Computed values

Crystal & Space group & System & Functional & Remark & Result \\
\hline
ZnSnO$_{2}$ & P4mm & pressure: 3 GPa & PBE+D2 & doubtful & reciprocal of the direction-averaged inverse hole effective mass 0.587 mₑ \\
calcite calcium carbonate & R$\bar{3}$c & - & GGA-PBEsol & - & reciprocal of the direction-averaged inverse hole effective mass 2.505 mₑ \\
Pb2ZrHfO6 & P4/mmm & - & AM05 & doubtful & reciprocal of the direction-averaged inverse hole effective mass 1.701 mₑ \\
Ba2ZrPbO6 & P4/mmm & +3% uniaxial strain along [001] & GLLB-SC & doubtful & reciprocal of the direction-averaged inverse hole effective mass 0.627 mₑ \\
InGaN2 & P3m1 & +1.5% uniaxial strain along [1-100], other dimensions held & GGA-PBEsol & doubtful: the gap is so narrow that the bands may be inverted & reciprocal of the direction-averaged inverse hole effective mass 0.117 mₑ \\
Al$_{4}$P$_{2}$AsSb & Pmm2 & biaxial ε$_{∥}$ = -1%, (010) plane & r²SCAN & - & reciprocal of the direction-averaged inverse hole effective mass 0.364 mₑ; strain-induced change in total energy 2.232 meV atom⁻¹; mean in-plane normal stress in the tension-positive convention -1.594 GPa \\
Cd$_{2}$HgZnS$_{4}$ & P3m1 & biaxial ε$_{∥}$ = +0.8%, (0001) plane & GGA-PBE & - & reciprocal of the direction-averaged inverse hole effective mass 0.271 mₑ; strain-induced change in total energy 0.776 meV atom⁻¹; mean in-plane normal stress in the tension-positive convention 0.723 GPa \\
BiAl3O6 & R3 & - & LAK & - & reciprocal of the direction-averaged inverse hole effective mass 1.924 mₑ \\
PbMgSeTe & R3m & - & revPBE & - & reciprocal of the direction-averaged inverse hole effective mass 0.292 mₑ \\
Pb$_{2}$ZnSSe$_{2}$ & Cm & - & GGA-PBE & doubtful & reciprocal of the direction-averaged inverse hole effective mass 0.561 mₑ \\
CdZnSSe & Pmm2 & +3.6% uniaxial strain along [010] & GGA-PBE & - & reciprocal of the direction-averaged inverse hole effective mass 0.262 mₑ \\
Bi$_{2}$PbSnO$_{6}$ & R$\bar{3}$ & - & LAK & doubtful & reciprocal of the direction-averaged inverse hole effective mass 1.196 mₑ \\
YInGa2O6 & P-3m1 & +1.5% biaxial strain in the (0001) plane & GGA-PBEsol & - & reciprocal of the direction-averaged inverse hole effective mass 1.971 mₑ; strain-induced change in total energy 3.583 meV atom⁻¹; mean in-plane normal stress in the tension-positive convention 3.283 GPa \\
InGa$_{3}$Al$_{3}$Sb$_{7}$ & Cm & - & rSCAN & - & reciprocal of the direction-averaged inverse hole effective mass 0.126 mₑ \\
SrCeO3 & P3m1 & - & GGA-PBE & - & reciprocal of the direction-averaged inverse hole effective mass 3.159 mₑ \\
Be4I5Br3 & P1 & - & r2SCAN+rVV10 & - & reciprocal of the direction-averaged inverse hole effective mass 2.889 mₑ \\
In2AlN3 & Cmc21 & - & PBE+D4 & - & reciprocal of the direction-averaged inverse hole effective mass 0.299 mₑ \\
ordered W$_{0.75}$Mo$_{0.25}$O$_{3}$ & Pmm2 & uniaxial strain ∥ [010]: -1.2% & GGA-PBE & doubtful & reciprocal of the direction-averaged inverse hole effective mass 1.656 mₑ \\
Hf$_{3}$SnO$_{8}$ & Amm2 & - & GGA-PBEsol & - & reciprocal of the direction-averaged inverse hole effective mass 1.450 mₑ \\
cubic strontium hafnium oxide & Pm$\bar{3}$m & pressure: 9 GPa & LDA & doubtful & reciprocal of the direction-averaged inverse hole effective mass 1.238 mₑ \\
Al$_{7}$PAs$_{5}$Sb & Cm & in the Ga$_{7}$PAs$_{5}$Sb lattice & GGA-PBEsol & doubtful: the gap is so narrow that the bands may be inverted & reciprocal of the direction-averaged inverse hole effective mass 0.285 mₑ \\
Ta$_{2}$O$_{5}$ (tantalum(V) oxide) & Cmmm & uniaxially strained by +1.6% along [100], zero transverse strain & GGA-PBE & - & reciprocal of the direction-averaged inverse hole effective mass 2.156 mₑ \\
glaserite-type K$_{3}$NaSe$_{2}$O$_{8}$ & - & uniaxial strain ∥ [1$\bar{1}$00]: -1.5% & SCAN & doubtful & reciprocal of the direction-averaged inverse hole effective mass 5.203 mₑ \\
Mg4SSeTe2 & Cm & - & GGA-PBEsol & - & reciprocal of the direction-averaged inverse hole effective mass 0.550 mₑ; total energy with respect to the Pm configuration with 46% unlike-atom pairs -6.738 meV atom⁻¹ \\
AlBN$_{2}$ & P3m1 & - & r²SCAN & - & reciprocal of the direction-averaged inverse hole effective mass 0.835 mₑ \\
InGa4P5 & I-4m2 & on the lattice of InGa4As5 & r²SCAN & - & reciprocal of the direction-averaged inverse hole effective mass 0.169 mₑ \\
aragonite-type strontium carbonate & - & in the CaCO$_{3}$ lattice & PBEsol+D3 & - & reciprocal of the direction-averaged inverse hole effective mass 2.101 mₑ \\
MgCd2Zn2S5 & R3m & at 6 GPa & rVV10+U & - & reciprocal of the direction-averaged inverse hole effective mass 0.489 mₑ \\
CdHg$_{2}$Zn$_{2}$S$_{5}$ & Imm2 & biaxial ε$_{∥}$ = +1.5%, (010) plane & GGA-PBE & - & reciprocal of the direction-averaged inverse hole effective mass 0.198 mₑ; strain-induced change in total energy 2.852 meV atom⁻¹; mean in-plane normal stress in the tension-positive convention 1.377 GPa \\
Pb2ZrTiO6 & R3m & - & LDA & - & reciprocal of the direction-averaged inverse hole effective mass 0.584 mₑ \\
NbSe$_{2}$Br$_{2}$ & C2/m & biaxial ε$_{∥}$ = +2.4%, (001) plane & r2SCAN+D3(BJ)-ATM & doubtful & reciprocal of the direction-averaged inverse hole effective mass 1.585 mₑ \\
BaGeBr4 & P4/nmm & - & LDA & - & reciprocal of the direction-averaged inverse hole effective mass 0.893 mₑ \\